Computed values

crystal; case; functional; remark; energy of the transition state relative to the gas-phase reactant [eV]
the reaction Mo((CH3)3CN)2Cl2* → Mo(CH3C(CH2)(CH3)N)((CH3)3CN)Cl2* + H* on Mo(110) precovered with 11.4 Si per nm²; 1.75 nm² cell; r2SCAN+rVV10//rev-vdW-DF2; "the same calculation in rev-vdW-DF2 missed its lab check on clean surfaces' barriers; the surface itself rearranges"; -1.28
surface reaction H₂O* → OH* + H* over Ru(101̄5) in the presence of 1.8 adsorbed acac groups per nm²; 1.69 nm² cell, acac: acetylacetonate; optB88-vdW//rev-vdW-DF2; "the same calculation in rev-vdW-DF2 missed its lab check on clean surfaces' barriers; any barrier to entering the layer is left out"; -0.15
reaction Rh(EtCp)(cod)* → Rh(cyclo[C(CHCH3)CHCHCHCH])(cod)* + H* on Rh(111) precovered with 5.7 CO per nm²; 1.57 nm² cell, cod: 1,5-cyclooctadiene; rev-vdW-DF2; "this method missed its lab check on clean surfaces' barriers; any barrier to entering the layer is left out"; -2.26